WC run on intermetallic MnRu3Ga2 [P-3m1, #164] finished: calculated band gap = 0.00 eV
PET-MAD-S 1.6 (machine-learned potential) run on rubidium sodium lithium bromide Rb2NaLiBr4 [P4mm, #99] finished: volume = 33.8 Å³ per atom
r2SCAN run on TaCuSi2 [P4/nmm], on the lattice of HfCuSi2 finished: lowest optical phonon at the zone centre (negative if imaginary) = 91.47 cm⁻¹
LDA run on tungsten vanadium carbide WVC2 [R-3m, #166], in the unit cell of WTiC2 finished: density of states within about 0.2 eV of the Fermi level = 0.580 states/eV per atom, mean Fermi velocity = 5.244 10⁵ m/s
LAK run on intermetallic AlNbPt2 [P4/mmm, #123] finished: volume = 15.7 Å³ per atom
r2SCAN run on chromium arsenide CrAs2 [P-6m2, #187] finished: lattice constant a = 3.353 Å, lattice constant c = 5.283 Å, density = 6.517 g/cm³, mean distance to the nearest neighbour = 2.400 Å
r2SCAN run on hafnium platinum silicide Hf2PtSi2 [Immm, #71] finished: volume = 16.4 Å³ per atom
v2-sregTM run on B2 MnZn [Pm-3m, #221], in the unit cell of MnAl finished: density of states within about 0.2 eV of the Fermi level = 0.723 states/eV per atom, mean Fermi velocity = 3.469 10⁵ m/s, spin polarisation near the Fermi level = -26.24 %, largest spin moment on one atom = 3.248 μB [measured: unstrained Mn0.50Zn0.50 (alloy, β1, CsCl type, Pm-3m): ordered moment 3.4 μB (for Mn, canted, total Mn moment, neutron diffraction)]
HSE12s run on ZrPdSn [F-43m] finished: calculated band gap = 0.49 eV
HSE06 run on CsCl-type CoAl, under biaxial strain of +2% in the (111) plane finished: lowest optical phonon at the zone centre (negative if imaginary) = 307.9 cm⁻¹
r2SCAN run on In3AlAs3Sb [Pmm2, #25] finished: energy of formation = -0.38 eV per atom
LDA run on HfZrS4 [C2/m], -1.5% uniaxial strain along [010] finished: energy relative to the unstrained cell = 2.193 meV/atom, uniaxial stress, positive in tension = -2.202 GPa
WC run on ordered Mg0.25Cd0.75S [P-43m, #215] finished: volume = 24.4 Å³ per atom
HSE06 run on SnSi3Ge2N8 [Pm, #6] finished: hole mass (harmonic mean over directions) = 1.290 m_e, shear modulus (Hill average) = 84.99 GPa, Young's modulus (Hill average) = 223.6 GPa, highest zone-centre vibration of the computed cell = 1043 cm⁻¹, energy of mixing from SnSi5N8 and SnGe5N8 in the Pm structure = 16.38 meV/atom, Poisson's ratio (Hill average) = 0.315
PBEsol run on Bi5SbWO12 [P1, #1], under biaxial strain of +4.5% in the (010) plane finished: static permittivity = 48.3
r2SCAN run on barium aluminum tantalum oxide Ba2AlTaO6 [Fm-3m, #225] finished: static permittivity = 24.3